Computed values

## Fe₂BrF₅ (P4/nbm, No. 125)
r2SCAN+U+rVV10 results
ρ_calc: 3.77 g cm⁻³
energy relative to the most stable decomposition products: 56 meV atom⁻¹